clinobarylite (BaBe2Si2O7), point defect N_O, Wyckoff 2a (0, 0.78, 0.41), at the chemical potential limit that most favors the defect | r2SCAN with HSE06 band edges | midgap formation energy 1.09 eV